DFT results

Formula & Space group & System & Theory & Remark & Result \\
\hline
BaAsF & Cmcm & -2% biaxial strain in the (001) plane & hybrid DFT (HSE06) & - & calculated VBM–CBM gap 0.00 eV \\
LaCd2 & P6/mmm & - & DFT (PBEsol) & - & resistivity ρ at 300 K 45.2 μΩ·cm \\
CuRhPt2Al4 & P4mm & - & hybrid DFT (HSE06) & - & calculated VBM–CBM gap 0.00 eV \\
CdSnO3 & R3c & - & DFT (r2SCAN) & without LO-TO splitting & ω_max(Γ) 712 1/cm \\
Rb2SeBr4 & I4/mmm & +1% (110) biaxial strain & DFT (PBEsol) & - & cell volume per atom 37.6 Å^3/atom \\
K2PbI4 & C2/m & at the lattice parameters of Rb2PbI4 & hybrid DFT (HSE06) & - & calculated min. direct gap 3.204 eV \\
La2ZnIn3 & Cm & - & DFT (PBEsol) & - & bulk modulus 60 GPa \\
V3S2 & I4/mmm & at the lattice parameters of Ta3S2 & rev-vdW-DF2 & - & average DOS within approximately ±0.2 eV of the Fermi level 0.916 states/eV per atom \\